First-principles data

Crystal	Case	Functional	Result
Si	B(Si)-In(Si) pair, -1 charge state, C_3v configuration	RPBE at r²SCAN's lattice	⟨d(B–Si)⟩ (defect B, 3 neighbors, 64-site cell, 1 k-point) 2.037 Å
4H-SiC	B(C)-Cl(C) pair, 4H polytype, 0 charge state, C1 symmetry	RPBE at r²SCAN's lattice	average B–Si bond length over 3 bonds to the defect B 1.890 Å